Simulation summary

[r²SCAN molecular dynamics] initially clean Mo(110) with 4.8 H atoms added per nm², recoil ejection of MoH from the surface, 7.958 eV outward recoil normal to the surface applied to all of MoH including shared ligands, one trajectory, 10 Mo-Mo, 1 Mo-H, 2 H-Mo bonds to the surface, Mo 1.10 Å below the highest atom, A = 0.84 nm², T = 0 K, fragment tracked as kicked atoms plus retained ligands, lost pieces excluded: restoring (binding) force on the ejecting fragment at 150.39 fs = 0.94 eV/Å, restoring (binding) force on the ejecting fragment at 198.79 fs = 0.54 eV/Å
[r²SCAN molecular dynamics] reconstructed clean monoclinic HfO2(001) after O → 2 Br replacement at a density of 2.8 per nm², recoil ejection of HfBr from the surface, outward normal recoil of the entire HfBr group, E = 15.04 eV (3 Hf-O + 1 Hf-Br bonds to the substrate, Hf depth 2.47 Å from the topmost atom), 1.06 nm² lateral cell, 0 K, 1 trajectory, ejected fragment = kicked atoms + ligands carried along − any that split off (remark: may be off, as the trajectory didn't conserve energy well): restoring (binding) force on the ejecting fragment at 190.48 fs = 3.07 eV/Å
[r²SCAN molecular dynamics] chlorine-modified wurtzite ZnO(10-10) (formerly bare, O substituted by 2 Cl, 4.5 per nm²), recoil ejection of ZnCl from the surface, 9.182 eV recoil along the outward surface normal applied to ZnCl as a unit, bridging ligands included, 1 Zn-O, 2 Zn-Cl and 1 Cl-Zn surface bonds, Zn 1.23 Å beneath the topmost atom, 1.34 nm² supercell, T = 0 K, single MD trajectory, fragment taken as the kicked atoms with any ligands carried along, less any that detached (remark: may be off, as the trajectory didn't conserve energy well): restoring (binding) force on the ejecting fragment at 108.59 fs = 2.73 eV/Å, restoring (binding) force on the ejecting fragment at 135.1 fs = 2.55 eV/Å, restoring (binding) force on the ejecting fragment at 186.58 fs = -0.50 eV/Å, restoring (binding) force on the ejecting fragment at 240.42 fs = 0.52 eV/Å, restoring (binding) force on the ejecting fragment at 303.41 fs = 1.35 eV/Å
[r²SCAN molecular dynamics] initially bare Al(110), then modified (added Cl: 6.7 per nm²), recoil ejection of Al from the surface, kick along the outward normal to the Al atom, which has 7 Al-Al and 2 Al-Cl bonds to the surface and lies 2.08 Å below the highest atom, 0.90 nm² cell at 0 K, one trajectory after a recoil of 8.192 eV, the departing fragment being the kicked atoms with any ligands that hung on them, less any that have broken away: restoring (binding) force on the ejecting fragment at 143.04 fs = -0.01 eV/Å, restoring (binding) force on the ejecting fragment at 162.52 fs = 0.23 eV/Å, restoring (binding) force on the ejecting fragment at 188.38 fs = -3.56 eV/Å
[r²SCAN molecular dynamics] (100) surface of MgO, initially bare, where 5.7 O per nm² are each replaced by 2 Cl, recoil ejection of MgCl from the surface, kick along the outward normal to the group MgCl as a whole with ligands that it shared with its neighbours, which has 5 Mg-Cl and 1 Cl-Mg bonds to the surface and whose Mg lies 1.42 Å below the highest atom, 1.41 nm² cell at 0 K, one trajectory after a recoil of 7.92 eV, the departing fragment being the kicked atoms with any ligands that hung on them, less any that have broken away: restoring (binding) force on the ejecting fragment at 10.16 fs = 1.14 eV/Å, restoring (binding) force on the ejecting fragment at 21.25 fs = 1.43 eV/Å, restoring (binding) force on the ejecting fragment at 32.84 fs = 1.71 eV/Å, restoring (binding) force on the ejecting fragment at 43.04 fs = 1.97 eV/Å, restoring (binding) force on the ejecting fragment at 56.55 fs = 2.13 eV/Å, restoring (binding) force on the ejecting fragment at 70.92 fs = 2.21 eV/Å
[r²SCAN molecular dynamics] rearranged form of amorphous InGaZnO4 with OH, then modified (added HCl: 0.9 per nm²), recoil ejection of InCl from the surface, kick along the outward normal to the group InCl as a whole, which has 5 In-O bonds to the surface and whose In lies 1.94 Å below the highest atom, 1.16 nm² cell at 0 K, one trajectory after a recoil of 10.08 eV, the departing fragment being the kicked atoms with any ligands that hung on them, less any that have broken away (remark: may be off, as the trajectory didn't conserve energy well; a learned potential made the glass): restoring (binding) force on the ejecting fragment at 14.8 fs = 3.42 eV/Å, restoring (binding) force on the ejecting fragment at 29.8 fs = 3.40 eV/Å, restoring (binding) force on the ejecting fragment at 47.8 fs = 3.38 eV/Å, restoring (binding) force on the ejecting fragment at 67.3 fs = 3.56 eV/Å, restoring (binding) force on the ejecting fragment at 94.3 fs = 2.80 eV/Å, restoring (binding) force on the ejecting fragment at 128.8 fs = 1.46 eV/Å